DFT results

The (0001) surface of Ca6Lu2O9 (space group P-3m1) was studied in the study of adsorption in HSE06 (starting from r2SCAN's structures), where its HSE06 ΔE_ads(F) equals 2.24 eV.